DFT results

PBEsol run on ordered GeTe0.75Se0.25, two-dimensional crystal finished: alloy formation energy referenced to the corresponding GeSe and GeTe sheets = 8.198 meV atom⁻¹